{"formula": "tantalum chloride (TaCl₄)", "sg": "C2/m", "case": "mobile electrons", "xc": "HSE06 with spin–orbit coupling", "Seebeck coefficient at 300 K (doping 1e+18 per cm³) [μV/K]": -626, "Seebeck coefficient at 300 K (doping 1e+19 per cm³) [μV/K]": -428, "Seebeck coefficient at 300 K (doping 1e+20 per cm³) [μV/K]": -236, "Seebeck coefficient at 300 K (doping 1e+21 per cm³) [μV/K]": -77}
{"formula": "V₂Te₂O₉", "sg": "Fdd2", "xc": "r2SCAN meta-GGA", "largest longitudinal e [C/m²]": 1.79, "largest longitudinal d [pC/N]": 20.2, "largest shear d [pC/N]": 20.1, "size of hydrostatic d [pC/N]": 20.4, "largest longitudinal g [mV m/N]": 114, "largest thickness coupling k2 [%]": 20.1}
{"formula": "magnesium hafnium zirconium nitride (Mg₂HfZrN₄)", "sg": "P2/m", "case": "hole carriers", "xc": "HSE06 with spin–orbit coupling", "Seebeck coefficient at 900 K (doping 1e+18 per cm³) [μV/K]": 754, "Seebeck coefficient at 900 K (doping 1e+19 per cm³) [μV/K]": 556, "Seebeck coefficient at 900 K (doping 1e+20 per cm³) [μV/K]": 359, "Seebeck coefficient at 900 K (doping 1e+21 per cm³) [μV/K]": 174}
{"formula": "HoOCl", "sg": "P4/nmm", "xc": "r2SCAN meta-GGA", "remark": "4f levels left out", "theoretical band gap [eV]": 5.71}